Formula  Symmetry  Case  Theory  Remark  Formation energy [eV]
As2GaIn3P2  Fmm2  neutral interstitial Ga, 32-atom simulation cell, with respect to the elemental phases  HSE  doubtful: it includes the strain energy of another functional's geometry  3.1